formula	space group	system	functional	result
iodine bromide (IBr)	P21/c	pressure: 4 GPa	PBEsol+D3	minimum optical phonon frequency ω_min at the Γ point (imaginary modes negative) 25.69 cm-1
HfMo3S5Te3	P3m1	-	HSE06+D3(BJ)	minimum optical phonon frequency ω_min at the Γ point (imaginary modes negative) 21.65 cm-1
Cs2HgTe	Fm-3m	-	PBEsol	minimum optical phonon frequency ω_min at the Γ point (imaginary modes negative) 29.84 cm-1
Ge3SiSn4	Cm	under uniaxial strain of +1% in the [001] direction	SevenNet-0+D3(BJ) (machine-learned potential)	minimum optical phonon frequency ω_min at the Γ point (imaginary modes negative) 39.95 cm-1
vacancy-ordered double perovskite cesium hafnium bromide	-	-	PBEsol	minimum optical phonon frequency ω_min at the Γ point (imaginary modes negative) 29.18 cm-1; average high-frequency dielectric constant 3.526; directionally averaged long-wavelength refractive index 1.878; linear birefringence (e-ray index minus o-ray index) 0.000
BaIn2O6Sn	R3	-	SevenNet-l3i5 (machine-learned potential)	minimum optical phonon frequency ω_min at the Γ point (imaginary modes negative) 85.90 cm-1
SrCaSi	F-43m	-	PBEsol	minimum optical phonon frequency ω_min at the Γ point (imaginary modes negative) 155.7 cm-1
ullmannite-type BiIrSe	-	-	r²SCAN	minimum optical phonon frequency ω_min at the Γ point (imaginary modes negative) 82.43 cm-1; average κL at 300 K 11.67 W/mK; directionally averaged lattice thermal conductivity at 300 K without isotope scattering 11.74 W/mK